Computed values

According to r2SCAN + SOC, orthorhombic ordered Na<sub>0.5</sub>Li<sub>0.5</sub>LaS<sub>2</sub> (space group Imma) has a r2SCAN band gap with spin-orbit coupling of 2.67 eV.